Calculated properties

| formula | symmetry | case | method | cell volume per atom [Å³ per atom] |
|---|---|---|---|---|
| AlBNP | P-6m2, #187 | - | DFT-LDA | 14 |
| Ca2Sc2CAs2 | P-6m2, #187 | +3.6% strain applied along the [0001] axis | GGA-PBEsol | 23 |